CoNi<sub>5</sub>Sn<sub>2</sub> intermetallic (space group Amm2); DFT (r2SCAN); magnetic moment: 0.00 μB/atom
Sc<sub>13</sub>N<sub>15</sub> (scandium nitride) (space group P4/nmm); DFT (r2SCAN); D<sub>calc</sub>: 3.96 g/cm3; signed distance to the hull of all other phases (positive above): 25 meV per atom; cohesive energy E<sub>c</sub>: 6.44 eV atom⁻¹
hexagonal Ni<sub>3</sub>N; DFT (r2SCAN); elastic shear modulus: 80 GPa; Young's modulus: 213 GPa
Sc<sub>2</sub>HTe (space group P4/nmm); r²SCAN+rVV10; enthalpy of formation: -0.83 eV atom⁻¹
ScNi3 (space group R-3m), (10-11) surface; DFT (r2SCAN); workfunction: 3.50 eV
Nb<sub>5</sub>HfGe<sub>6</sub>Sb<sub>5</sub>Te (space group P4mm); DFT (r2SCAN); D<sub>calc</sub>: 8.58 g/cm3; signed distance to the hull of all other phases (positive above): 27 meV per atom; cohesive energy E<sub>c</sub>: 4.68 eV atom⁻¹; N(E<sub>F</sub>): 0.29 per eV per atom
BeB<sub>12</sub>H<sub>12</sub> (space group C2/c); DFT (r2SCAN); magnetic moment: 0.00 μB/atom
TiP<sub>2</sub>O<sub>7</sub> (space group R3); r²SCAN+U+rVV10; D<sub>calc</sub>: 2.89 g/cm3; vs experimental value: TiP2O7 (cubic, Pa-3): density = 3.106 g/cm³ (x-ray data)
Nb4Fe6AlSi (space group P-3m1); DFT (r2SCAN); D<sub>calc</sub>: 7.73 g/cm3; signed distance to the hull of all other phases (positive above): 2 meV per atom; cohesive energy E<sub>c</sub>: 5.44 eV atom⁻¹; N(E<sub>F</sub>): 0.99 per eV per atom
Na<sub>3</sub>GaP<sub>2</sub> (sodium gallium phosphide) (space group Ibam); DFT (r2SCAN); elastic shear modulus: 14 GPa; Young's modulus: 36 GPa
SrSn<sub>3</sub>O<sub>4</sub> (strontium tin oxide) (space group P-62c); DFT (r2SCAN); volume: 18.2 Å³ per atom
(13-1) LiSn<sub>2</sub>O<sub>6</sub>H<sub>3</sub> surface (space group Cm); r²SCAN+rVV10; specific surface energy: 1.02 J m⁻²
ZrGe<sub>2</sub> (zirconium germanide) (space group Cmmm); DFT (r2SCAN); mean formation energy of a set of vacancies: 0.74 eV
SrGeF<sub>6</sub> (space group R-3); DFT (r2SCAN); volume: 15.0 Å³ per atom
Ta<sub>11</sub>WB<sub>6</sub> (tantalum tungsten boride) (space group Cm), interstitial oxygen; DFT (r2SCAN); ΔV<sub>rel</sub>(O_i): 10.7 Å3; change in total cell magnetisation on addition of one oxygen atom: 0.00 μB
V<sub>2</sub>W<sub>2</sub>O<sub>11</sub> (vanadium tungsten oxide) (space group Pbam); r²SCAN, with faces that a learned potential relaxed and DFT didn't; formation energy of a 5 nm nanoparticle from MLIP-relaxed slabs (no DFT relaxation): -2.228 eV atom⁻¹
Ga<sub>7</sub>TcSi<sub>7</sub>O<sub>28</sub>P (space group P1); DFT (r2SCAN); volume: 11.2 Å³ per atom
Li<sub>3</sub>In<sub>17</sub>N<sub>18</sub> (lithium indium nitride) (space group Pm); hybrid DFT (HSE06); calculated E<sub>gap</sub>: 0.85 eV
Tl2Cd31Be7S40 (space group P1); r²SCANh; magnetic moment: 0.00 μB/atom
Li<sub>2</sub>MgSn<sub>2</sub>Se<sub>4</sub> (lithium magnesium tin selenide) (space group R3m); G0W0 with spin-orbit coupling; calculated E<sub>gap</sub>: 1.00 eV
GeSiSe<sub>3</sub> (space group C2/m); r²SCAN+D4; elastic shear modulus: 16 GPa; Young's modulus: 38 GPa
Mg5RhPd5Pb (space group I-4m2), (001) surface; DFT (r2SCAN); specific surface energy: 1.15 J m⁻²
FeMoO4 (space group P-43m); hybrid DFT (HSE06); magnetic moment: 0.00 μB/atom
RbMn<sub>6</sub>Ge<sub>2</sub> (rubidium manganese germanide) (space group P4/mmm); DFT (r2SCAN); D<sub>calc</sub>: 4.94 g/cm3; signed distance to the hull of all other phases (positive above): 81 meV per atom; cohesive energy E<sub>c</sub>: 3.16 eV atom⁻¹; N(E<sub>F</sub>): 0.38 per eV per atom
Ir2O3 (space group R-3c), no spin; hybrid DFT (HSE06); enthalpy of formation: -0.45 eV atom⁻¹
HgSn<sub>13</sub>Se<sub>26</sub> (mercury tin selenide) (space group P-1); r²SCAN+rVV10; enthalpy of formation: -0.42 eV atom⁻¹
tetragonal Cu2NdSi2 (space group I4/mmm), (102) facet; DFT (r2SCAN); specific surface energy: 1.50 J m⁻²
MnScTiO<sub>4</sub> (manganese scandium titanium oxide) (space group Imma); DFT (r2SCAN); volume: 11.8 Å³ per atom
Sc4MgCu3 (space group Im-3m), (110) surface; DFT (r2SCAN); specific surface energy: 1.23 J m⁻²
ScSi (scandium silicide) (space group Pnma); DFT (r2SCAN); elastic shear modulus: 80 GPa; Young's modulus: 193 GPa
tetragonal AlBe2AgTe4 (space group I-42m); r²SCAN+rVV10; magnetic moment: 0.00 μB/atom
LuZn<sub>8</sub>Co<sub>15</sub>S<sub>32</sub> (lutetium zinc cobalt sulfide) (space group R-3m); DFT (r2SCAN); enthalpy of formation: -0.70 eV atom⁻¹